Compound	Symmetry	System	Theory	Remark	Surface energy [J/m^2]
monoclinic gallium oxide(100) surface	-	slab thickness = 11.9 Å	SevenNet-l3i5+D3(BJ) (machine-learned potential)	-	0.72
NaNO2	Imm2	(010) surface, 5.4 Å film	PBE	doubtful: it includes the strain energy of another functional's geometry	0.31